RPBE predicts that Ta at the Σ27 (115)[1-10] symmetric tilt grain boundary of fcc Cu (1.0 at/nm² of solute) (remark: the same calculation in r2SCAN missed its lab check; may depend on the cell's size) has a segregation energy at the most favorable segregation site, referenced to the lowest-energy bulk Cu site (negative means segregation is favorable) of -0.42 eV.

DFT (PBEsol) gives the P interstitial in sinoite (disilicon dinitride oxide) (in the lowest-lying minimum on its diffusion path) (remark: not checked against measurements) a relaxation volume in charge state +1 with the Fermi level at the valence band maximum of 3.8 Å³ and a ΔV_rel (q = +1, EF = EC) of 14.2 Å³.

r2SCAN meta-GGA predicts that an ordered alloy with Bi substituting for 1 of 8 As atoms in GaAs (gallium arsenide) in F-43m (charge-neutral Ga8As7Bi cell with F-43m symmetry, sheared on the (111) plane in the [11-2] direction, remaining stresses relaxed to zero) has a length of the most stretched Ga–Bi bond at 17.5% shear strain of 2.658 Å, a length of the most stretched Ga–Bi bond at 21% shear strain of 2.674 Å, a length of the most stretched Ga–Bi bond at 24.5% shear strain of 2.688 Å, a length of the most stretched Ga–Bi bond at 28% shear strain of 2.707 Å, a length of the most stretched Ga–Bi bond at 31.5% shear strain of 2.734 Å and a length of the most stretched Ga–Bi bond at 35% shear strain of 2.768 Å.

RPBE ΔSCF on r2SCAN+rVV10 geometries gives a C atom (bonded to H and 2 C, and to Rh of the surface; one of 3 alike) of intact adsorbed Ru(EtCp)2 on Rh(111) (clean surface) (adsorbed at an areal density of 1.01/nm²) (remark: not checked against measurements; partly dissociated, with a bond stretched by over 18%) a core-level C 1s binding-energy shift (relative to C bonded to H, 2 C and Ru in gaseous Ru(EtCp)2, a mean over 3 such atoms, after adding the adsorbate-free surface's work function) of -0.60 eV.

DFT (PBEsol) predicts that polar orthorhombic Hf0.5Zr0.5O2 (space group 29) with cation-site Er at 6.25% and compensating O vacancies on 1.56% of the O sublattice ((001) layer, +2% biaxial strain, one quasi-random Hf15Zr15Er2O63 structure, lowest polarization-inversion path found with no constraint on the path, 32 formula units) (remark: not checked against measurements; the path passes a structure below both polar states; may be too low; its saddle is one of uniform reversal) has a polarization switching barrier of 10.3 meV per formula unit.

PBEsol + non-self-consistent spin-orbit coupling on rescaled r2SCAN geometries predicts that a self-supporting film (orientation (001), thickness 2.14 nm) of tetragonal Ru2Al3 intermetallic in I4/mmm (15 atomic planes, Al termination top and bottom, bulk-truncated d12(Al–Ru) = 1.26 Å, 300 K, I ∥ [110]) (remark: not checked against measurements) has a ballistic conductance normalised to width of 13.5 G₀/nm, an area-normalized ballistic conductance of 0.491 ×10¹⁵ S/m², a ballistic conductance per area normalized to the bulk value of 0.961 and a CRTA conductivity divided by the bulk value at identical τ of 1.06.

rev-vdW-DF2 gives SiHCl3 at the Si-terminated (111) surface of CoSi2 precovered by 1.3 iPr-amd per nm² (1.49 nm² cell, iPr-amd: N,N'-diisopropylacetamidinate) a net atoms-in-molecules (AIM) charge of the adsorbate of -0.03 e, a ΔΦ_ads of 0.10 eV and an ω_max of the adsorbate (harmonic) of 2224 cm⁻¹.

r2SCAN+rVV10 gives the band of the C-H stretch of CH2 bonded to Al and C (the higher in wavenumber of 2 such; one mode per cell) at the reacting site after the step O-H* + AlEt3 → O-AlEt2* + C2H6 on hydroxylated (-111) surface of monoclinic HfO2 with 2.3 terminal OH/nm² and 2.3 bridging OH/nm² (in-plane cell area of 1.3 nm²) (remark: the product may have lower forms) a bond length averaged over the stretching bonds of 1.101 Å and a Cartesian force constant of the bonded pair projected onto the bond axis of 28.5 eV/Å².

r2SCAN ΔSCF on HSE06 geometries predicts that an N atom (bonded to 1 H at 1.02 Å and 3 Ga at 1.93 to 1.95 Å; bonded to the added H; 0.9 Å into the GaN from the interface at the N face (000-1) of GaN) at interstitial H (charge +1; 0.2 Å into the amorphous Si3N4 from the interface at the N face (000-1) of GaN) in a stack of Si3N4 on the polar faces of GaN (remark: atoms' shifts narrowly missed their lab check; one small model of the interface) has an EB(N 1s, with defect) − EB(N 1s, same atom without defect) of 2.59 eV.

harmonic transition-state theory on optB88-vdW//rev-vdW-DF2 predicts that the reaction Al(C2H5)(Cp)* → Al(C2H5)* + (Cp)* on Al/Sc-terminated Al3Sc(111) (remark: the same calculation in rev-vdW-DF2 missed its lab check on barriers) has a log₁₀ of the forward rate constant kf (s⁻¹) at 200 °C of 10.4, a log₁₀ of the forward rate constant kf (s⁻¹) at 300 °C of 10.8, a log₁₀ of the forward rate constant kf (s⁻¹) at 400 °C of 11.0 and a lg(k_rev/s⁻¹) at 300 °C, site-normalised, unit coverages of 3.7.

PBEsol on rescaled r2SCAN geometries predicts that an extra N atom in amorphous Ti37Al27C36 (in one cell, at the highest saddle of the easiest endless path, with nearby atoms Al 1.81, Al 1.85, Al 1.93, Ti 2.41 Å away, without zero-point energy) (remark: not checked against measurements; a most stable site has a host atom moved to another place, and a lower one may have been missed; for H in metallic glasses such barriers are mostly above the measured ones; a learned potential made the glass) has an activation barrier for diffusion of 1.68 eV.

ωB97X-D3(BJ) predicts that the reactant complex of the gas-phase ligand exchange MoOCl3 + Al(N(CH3)2)3 → MoO(N(CH3)2)Cl2 + Al(N(CH3)2)2Cl (spin multiplicity 2) has an entropy minus the summed entropies of the isolated reactants, all at 1 bar and 298 K of -229.6 J/(mol K), a r(Mo–N) for the extra bond linking the two reactants of 2.32 Å, a Mayer bond order of the extra molybdenum–nitrogen bond connecting the two reactant fragments of 0.48, a r(O–Al) for the extra bond linking the two reactants of 1.89 Å, a Mayer bond order of the extra oxygen–aluminum bond connecting the two reactant fragments of 0.65 and a q_Hirshfeld (first reactant fragment) of -0.21 e.

LAK ΔSCF on r2SCAN geometries gives an O atom (neighbours Zn at 1.91 Å (which has 4 O), Zn at 1.92 Å (4 O), Zn at 1.95 Å (4 O), Zn at 2.49 Å (5 O); 2.72 Å from the defect) at interstitial H (charge -1; as H on metal; nearest metals Zn at 1.6 Å, Zn at 1.9 Å, Zn at 2.1 Å, Zn at 3.0 Å and Zn at 3.1 Å) in a-In-Zn-O (cation ratio In:Zn = 1:5) (remark: not checked against measurements; a learned potential made the glass; usually not the lowest form at this charge; without the cell's charged background, about 0.2 eV higher per unit of positive charge) an O 1s binding energy relative to the average for oxygen in the defect-free film of -0.65 eV.

DD-RSH-CAM predicts that Au incorporated on the Al sublattice in cubic In3AlAs4 (indium aluminum arsenide) in P-43m (ordered alloy) (remark: may be too deep; a lower state may be missing; unreliable, as a larger cell changes the relaxation energy greatly) has a reorganisation energy λ for electron capture by a centre of charge 0 of 0.14 eV and an average phonon energy ⟨ħω⟩ for electron trapping at a defect of charge 0 of 18 meV.

r2SCAN+rVV10 gives the etch step (*CH2)2(*O)SiF + H(g) → (*CH2)(*O)SiHF + *CH2• (H• breaking the Si-C back bond, from the Si side; CH2 in place of two of the site's O neighbours) on α-cristobalite SiO2(101) with 4.9 single silanols per nm² (1.63 nm² cell) (remark: not checked against measurements) a pre-reaction adsorption energy, negative for a bound state of -0.10 eV.

r2SCAN-D4/SMD//B3LYP-D4 predicts that Zn–Se bond cleavage in Zn(OH)(H2O)2-SeH (a cluster model of ZnSe) by H3PO4 in aqueous solution (extra explicit waters: 3, etchant: 1 M, path: new group binds to the metal first) (remark: this method missed its lab check; includes the metal's uptake of water; the metal may hold too few waters) has a ΔGRC relative to isolated reactants (T = 25 °C) of -49.8 kJ/mol, a ΔG of TS1 for Zn-O bond formation at 25 °C with respect to the separate reactants of -29.1 kJ/mol, a Gibbs free energy of the intermediate (bond intact, new non-water ligand on the metal) relative to the separated reactants at 25 °C of -61.6 kJ/mol, a relative free energy of TS2 at 25 °C (Zn-Se cleavage, separated reactants taken as zero) of -12.7 kJ/mol and a relative Gibbs energy of the post-reaction complex (25 °C, separated reactants as zero) of -30.1 kJ/mol.

RPBE//r2SCAN+rVV10 predicts that the reaction O-H* + O-Ga(OH)2* → (O)2Ga(OH)* + H2O (condensation; following O-H* + GaMe3 → O-GaMe2* + CH4 and then O-GaMe2* + H2O → O-GaMe(OH)* + CH4 and then O-GaMe(OH)* + H2O → O-Ga(OH)2* + CH4; the grafted Ga is bonded to one O and one OH of the surface) on β-Ga2O3(010), hydroxylated, terminal OH 5.8 nm⁻², bridging OH 5.8 nm⁻² (A = 1.37 nm² per surface cell) (remark: not checked against measurements; a higher saddle may lie on the way; may be largely strain; the path ends above the lowest product, and the step's own rise may be far lower) has an overall activation energy, largest rise from any state to a later one, with desorption included of 1.10 eV.

r2SCAN meta-GGA predicts that an N(Si)2 dangling-bond defect near the Si(001)/Si2N2O interface (4.7 Å into the amorphous Si2N2O from interface 2, total charge 0, reaction: N• + H2 → N-H + H) (remark: one path at one site in one model; the released atom ends up bonded, not free; r2SCAN's zero-point terms may not suit the hybrids; only H's modes are counted; not checked against measurements) has a change in forward barrier height due to zero-point energy, for hydrogen of -0.127 eV, a zero-point correction to the forward migration or reaction barrier for ²H of -0.090 eV, a zero-point contribution to the barrier of the back reaction with hydrogen of -0.126 eV, a ΔZPE‡_rev (D) of -0.089 eV, a ZPE(final state) − ZPE(initial state), H isotope of -0.001 eV and a zero-point vibrational energy (ZPVE) correction to the energy of reaction, deuterium case of -0.001 eV.

LAK on r2SCAN geometries predicts that a Ga atom (bonded to 4 O; 3.72 Å from the defect) at an O vacancy holding one H (charge -1; as H on metal; the missing O was bonded to 1 Ga and 2 Zn; nearest metals Ga at 1.6 Å, Zn at 1.7 Å, Zn at 2.3 Å, Zn at 3.1 Å and Zn at 3.2 Å) in amorphous In-Ga-Zn oxide (In:Ga:Zn = 1:1:4) (remark: such values missed their lab check; a learned potential made the glass; metals trap two of the electrons, and in HSE06 such forms are almost never as stable as charge +1) has a nuclear quadrupole coupling constant C_Q of ⁷¹Ga of 11.5 MHz.

r2SCAN+rVV10 gives ZnEt2 adsorbed on fluorinated wurtzite ZnO(0001), with 5.6 bridging F per nm² (coverage 0.92 per nm², intact) (remark: the slab has an unscreened polarization field; a bond of the surface opens) a net QTAIM charge of the adsorbate of 0.25 e and an adsorption-induced vacuum level shift of -0.64 eV.

binary-encounter-Bethe (BEB) theory on G0W0 levels//ωB97X-D3(BJ) gives gaseous Si(CH2tBu)Cl3 (name: trichloro(neopentyl)silane) (remark: not checked against measurements) a total cross section for ionization by electron impact at 12 eV of 0.180 Å², a total cross section for ionization by electron impact at 15 eV of 2.93 Å², a total cross section for ionization by electron impact at 20 eV of 9.43 Å², a total cross section for ionization by electron impact at 30 eV of 18.6 Å², a total cross section for ionization by electron impact at 50 eV of 25.8 Å² and a total cross section for ionization by electron impact at 70 eV of 27.1 Å².

HSE06-D3(BJ)//r2SCAN+rVV10 predicts that the etch step (*Si)2(*SiH)Si• + C2F6(g) → (*Si)2(*SiH)SiF + CF3(CF2)(g) (the dangling bond taking F from C2F6) on H-terminated Si(100)-(2×1) (one H per dimer atom) (simulation cell of 1.18 nm²) (remark: this method missed its lab check on barriers; semilocal DFT tends to lower or remove radicals' barriers) has an energy barrier from the adsorbed reactants to the transition state of 1.39 eV, a relative TS energy (separated reactants = 0) of 1.18 eV, an energy barrier for the back reaction from the adsorbed product complex of 1.75 eV and an overall activation energy (maximum energy rise from any state to any later state, desorption included) of 1.39 eV.

HSE06 on r2SCAN+rVV10 geometries predicts that polar orthorhombic (Pca21) Hf0.25Zr0.75O2 with Y on 12.5% of the cation sites and compensating vacancies on 3.12% of the O sites (stress-free, one quasi-random Zr21Hf7Y4O62 cell, uniform polarization reversal through the tetragonal structure) (remark: a more distorted form of the stress-free polar phase is lower) has a theoretical Eg (at the transition state) of 5.36 eV.

DFT (PBEsol) predicts that rutile TiO2 with 1 Zn for Ti and 2 Sb for Ti in 16 formula units (lowest arrangement found, stress-free, space group P1, the ideal rutile cell's axes a ≤ b) (remark: not checked against measurements; the rutile cell can't hold a distortion that may lower it; functionals disagree on whether it's polar; undoped rutile TiO2 comes out much too soft; includes local shifts around the defects) has a mean polar off-centring of titanium along the a axis of 0.006 Å, an average polar displacement of Ti along b of 0.057 Å and a mean Ti polar displacement ⟨uc⟩ of 0.003 Å.

DFT-LDA predicts that polar orthorhombic Hf0.25Zr0.75O2 (space group 29) with cation-site Sr at 3.12% and compensating O vacancies on 1.56% of the O sublattice (no applied stress, one quasirandom Zr24Hf7SrO63 supercell, single-domain homogeneous reversal by way of the T phase (P4_2/nmc)) (remark: the same calculation in r2SCAN+rVV10 missed its lab check; real films switch at far lower fields) has an intrinsic coercive field from the maximum slope of the switching path, forward of 8.9 MV/cm and an intrinsic coercive field from the maximum slope of the switching path, backward of 5.6 MV/cm.

r2SCAN meta-GGA gives Si at the coincidence boundary between Cu (111) and Ti (0001) (substitution at the most open Cu site, coverage one solute per 0.66 nm², 4:3 surface-cell coincidence, twist 30°, Ti strained -0.6%/-0.6%) (remark: not checked against measurements; an idealized interface, with no sites tried inside the Ti) a segregation energy relative to a substitutional site in bulk Cu (negative = favorable segregation) of -0.23 eV.

r2SCAN+rVV10 predicts that F-substituted rutile GeO2(110) (initially bare, 0.9 O/nm² replaced, 2 F per O) (surface area of 1.07 nm² per cell) (remark: sensitive to the slab's thickness) has a ⟨q_Bader⟩ before modification, surface Ge sites taking up 1 added F of 2.54 e, a mean Bader charge of surface Ge bonded to 1 added F, after modification of 2.61 e, an average initial length of the Ge–O back bonds left unbroken by the modification, for surface Ge atoms that bond to 1 added F of 1.907 Å and a mean Ge–O back-bond length after modification, intact back bonds of surface Ge bonded to 1 added F of 1.894 Å.

r2SCAN+rVV10 gives polar orthorhombic HfO2 (space group 29) with cation-site Be at 3.12% and compensating O vacancies on 1.56% of the O sublattice (in-plane cell vectors of the polar phase's (111) plane scaled by 0% biaxial strain, own orientation of lowest energy, one special quasi-random Hf31BeO63 cell) (remark: not checked against measurements) a short lattice constant of the pseudocubic cell of 5.025 Å, a bpc (apc ≤ bpc ≤ cpc) of 5.030 Å and a max(apc, bpc, cpc) of 5.238 Å.

DFT-LDA predicts that wurtzite Zn0.67Mg0.33O with Sr on 4.17% of the cation sites (stress-free, one quasi-random Zn30Mg16Sr2O48 cell, uniform polarization reversal through the layered hexagonal structure) (remark: not checked against measurements) has a polarization switching barrier of 63.1 meV per formula unit, an E_reversed − E_initial (dopants fixed in place) of 0.8 meV per formula unit and a Ps = ΔP/2 along the c axis of 81.8 μC/cm².

optB88-vdW//rev-vdW-DF2 gives the reaction SiCl4* → SiCl3* + Cl* on Si-terminated tetragonal MoSi2(112) precovered with 1.8 C6H6 per nm² (in-plane cell area 1.65 nm²) (remark: the same calculation in rev-vdW-DF2 missed its lab check on clean surfaces' barriers; the clean surface's cell may differ in width) a difference in gas-referenced transition-state energy between the covered and clean surfaces (covered − clean) of -0.41 eV.

r2SCAN+rVV10 predicts that a shorted capacitor of polar (Pca21) Hf0.5Zr0.5O2 (001) on Ti-ended TiN(111) and under RuAl(110) (8 cation planes thick, ordered alloy, rock-salt TiN and CsCl-type RuAl strained to fit the film, abrupt single-domain model, polarization counted from cubic fluorite) (remark: not checked against measurements) has a polarisation-induced change in mean electron barrier Δφn (both interfaces, up state minus down state) of 0.49 eV, an up-polarity energy with respect to down polarity of -0.84 J/m² and a top-electrode voltage that equalises the energies of the two polarisation states (to first order) of 0.80 V.

binary-encounter-Bethe (BEB) theory on Hartree-Fock orbitals with an ωB97M-V threshold gives gaseous Mn(NH2)(CO)3 (name: amidotricarbonylmanganese) (remark: not checked against measurements) a total cross section for ionization by electron impact at 10 eV of 0.166 Å², a total cross section for ionization by electron impact at 12 eV of 0.576 Å², a total cross section for ionization by electron impact at 15 eV of 1.35 Å², a total cross section for ionization by electron impact at 20 eV of 3.19 Å², a total cross section for ionization by electron impact at 30 eV of 7.23 Å² and a total cross section for ionization by electron impact at 50 eV of 11.3 Å².